Simulation summary

BiOSe in I4/mmm, tetragonal was studied in DFT-r2SCAN, where its CBM effective mass equals 0.30 m₀. CsK2Ga9 in I-4m2 was studied in DFT-r2SCAN, where its CBM effective mass equals 0.49 m₀. Within r2SCAN+U+rVV10, Cs2KVI6 in C2/m, monoclinic is found to have a CBM effective mass of 8.50 m₀. vacancy-ordered double perovskite Cs2PtBr6 was studied in r2SCAN+rVV10, where its CBM effective mass equals 0.57 m₀. Within DFT-r2SCAN, MgRuNbO6 in P42nm, tetragonal is found to have a CBM effective mass of 4.00 m₀. KAs4O6Br in P6/mmm, hexagonal was studied in r2SCAN+rVV10, where its CBM effective mass equals 0.90 m₀. C14H16N2S4 in C2/c, monoclinic was studied in r2SCAN+rVV10, where its CBM effective mass equals 3.70 m₀. Within DFT-r2SCAN, Rb3CuO2 in P21/c, monoclinic is found to have a CBM effective mass of 0.77 m₀. Within DFT-r2SCAN, Pd2HfF8 in C2/m, monoclinic is found to have a CBM effective mass of 7.30 m₀. Within DFT-r2SCAN, PuO2(SO4) in P21/c, monoclinic is found to have a CBM effective mass of 16.00 m₀. Within r2SCAN+rVV10, C14H11N2NdO11 in P-1, triclinic is found to have a CBM effective mass of 6.60 m₀. Li2MgZrTe4 in P2/m, monoclinic was studied in r2SCAN+rVV10, where its CBM effective mass equals 0.33 m₀. BaB4Se7 in Pmn21, orthorhombic was studied in DFT-r2SCAN, where its CBM effective mass equals 0.66 m₀. Within r2SCAN+U, Sr2Cu2CoAlO7 in Ima2 is found to have a CBM effective mass of 4.10 m₀. C12H9ClN4OS in P-1, triclinic was studied in r2SCAN+rVV10, where its CBM effective mass equals 3.40 m₀. As measured, ZnTe (cubic (Td), F-43m) has an electron mass of 0.12 m_e (single crystal). wurtzite ZnTe in P63mc was studied in r2SCAN+rVV10, where its CBM effective mass equals 0.13 m₀. Within DFT-r2SCAN, SrCd2O3 in Immm, orthorhombic is found to have a CBM effective mass of 0.23 m₀. Within r2SCAN+rVV10, Rb6HgSe4 in P63mc, hexagonal is found to have a CBM effective mass of 0.33 m₀. Within DFT-r2SCAN, Li4PdZrO6 in C2 is found to have a CBM effective mass of 2.40 m₀. Sr2EuAsCl3 in P4/mmm, tetragonal was studied in r2SCAN+rVV10, where its CBM effective mass equals 0.44 m₀. Within r2SCAN+rVV10, Au2InAlTe4 in I-4, tetragonal is found to have a CBM effective mass of 0.04 m₀. Within r2SCAN+rVV10, Na2CdIrCl8 in P2/m is found to have a CBM effective mass of 40.00 m₀. BaBiBSe4 in C2/m, monoclinic was studied in r2SCAN+rVV10, where its CBM effective mass equals 0.59 m₀. Rb3La2YO6 in C2/m, monoclinic was studied in DFT-r2SCAN, where its CBM effective mass equals 0.68 m₀.